First-principles data

- MgZnCd2O4 [Cmc21], -3.6% biaxial strain in the (010) plane: PBEsol V/N 13.5 Å³/atom
- orthorhombic SnTiO3 [Amm2, #38]: PBE V/N 13.3 Å³/atom
- SnPtS4 [C2/m], +2% biaxial strain in the (100) plane: LDA V/N 19.7 Å³/atom
- trigonal Hf2TiO6 [P-3m1, #164]: PET-OMat-S (machine-learned potential) V/N 10.4 Å³/atom
- orthorhombic ordered MoS0.5Se1.5 [Pmn21, #31], -0.8% (001) biaxial strain: rev-vdW-DF2 V/N 19.7 Å³/atom
- tetragonal ordered PbZr0.5Ti0.5O3 [P4mm, #99]: PBEsol V/N 13.5 Å³/atom
- rhombohedral ordered Ta0.5Nb0.5C [R-3m, #166], +2.25% [0001] uniaxial strain: MACE-MPA-0 (machine-learned potential) V/N 11.4 Å³/atom
- cubic LiAuAgAl [F-43m, #216]: PBEsol V/N 15.5 Å³/atom